DFT results

Crystal & Symmetry & Case & Method & Remark & Result \\
\hline
amorphous oxide of In and Zn in the atomic ratio 2:1 & - & H atom (of a hydroxyl; nearest O at 0.986 and 1.75 Å; its O has In at 2.19 Å (which has 6 O), In at 2.23 Å (5 O), In at 2.23 Å (5 O)) at interstitial H (charge +1; as a hydroxyl; nearest metals Zn at 2.3 Å, In at 2.6 Å, In at 2.7 Å, In at 2.7 Å and In at 2.8 Å) & HSE06 on r²SCAN geometries & such values missed their lab check, which had only other elements; a learned potential made the glass; the structure isn't a minimum in HSE06 & electric quadrupole coupling constant C_Q of the ²H nucleus 0.226 MHz; η$_Q$ 0.05 \\
rutile germanium oxide & - & Ge-site Ir, net spin 1 μB at charge 0 and 0 μB at charge -1 & HSE06 & such values missed their lab check & PL FWHM (0 K, hole capture, initial charge -1) 0.58 eV \\
the aqueous cleavage of the Ti-N bond of TiF3-NHTi(OH)3 (a cluster model of the oxidised surface of a nitride of Ti) by HF with H3O⁺ & - & 3 further explicit waters, etchant at 1 mol/L, its parts already together, an alternative to the lowest path found, a path on which the metal first binds the new group & PBE0-D3(BJ)/SMD//B3LYP-D4 & this method missed its lab check; the metal has fewer neighbors than in many solids, so may react far more easily than its film; the metal may hold too few waters; ωB97M-V's barriers on metals are below measured ones; forms with a further bridge, which can be much lower, were left out & ΔG‡ at 25 °C (maximum rise in G from the reactants or any prior minimum) 37.9 kJ/mol \\
amorphous oxide of In and Ga in the atomic ratio 1:2 & - & metal with a share of the trapped electrons at interstitial H (charge -1; with two electrons trapped on metals) & r²SCAN & such values missed their lab check, which had only other elements; a learned potential made the glass; some sites may ionize in a larger cell; some sites aren't minima in HSE06; most sites include a lasting rearrangement of the glass; most sites are probably less stable than at charge +1 & unsigned ¹¹⁵In QCC (C_Q), avg. of 40 In sites 297 MHz; lowest absolute value of C_Q(¹¹⁵In) across 40 sites occupied by indium 99 MHz; ¹¹⁵In C_Q magnitude (max. of 40 In sites) 476 MHz; 1σ variation over 40 In sites in the unsigned ¹¹⁵In NMR quadrupolar coupling C_Q 88 MHz; mean magnitude of the ¹¹⁵In quadrupolar coupling constant C_Q over the 6 sites coordinated by 3 O 353 MHz; mean magnitude of the ¹¹⁵In quadrupolar coupling constant C_Q over the 22 sites coordinated by 4 O 304 MHz \\
zinc blende AlN with Ga on 8.33% of the cation sites and Y on 8.33% of the cation sites & - & stress-free, one quasi-random Al40Ga4Y4N48 cell & r²SCAN+rVV10 & not checked against measurements & energy referenced to the wurtzite polymorph 51.9 meV per formula unit \\
isolated Ag atom dissolved in a-SiOₓ of composition x = 1.5 & - & charge -1, Fermi level at mid-gap, mean over cells' lowest sites & r²SCAN+rVV10 on r²SCAN geometries & not checked against measurements; the glass is a bond-switching model & E$_{sol}$ (ref. bulk Ag) 2.70 eV; solution energy referenced to the isolated Ag atom -0.47 eV \\
the reaction Si2Cl6* → 2 SiCl3* on Si-terminated NiSi2(111) precovered with 5.2 CO per nm² & - & 1.15 nm² cell & RPBE//rev-vdW-DF2 & only an estimate, as no saddle converged & E$_{TS}$ − E(gas-phase reactant) 2.26 eV \\
monoclinic HfO2 & P21/c & W on Hf's site next to interstitial H, net spin 2 μB at charge -1 and 1 μB at charge -2, in a metastable form at charge -1 & r²SCAN & the host also self-traps holes; from an extrapolated curve; such barriers missed their lab check, and real ones can be far lower & ΔE$_b$ for h⁺ capture (Marcus), initial charge state -2 1.52 eV \\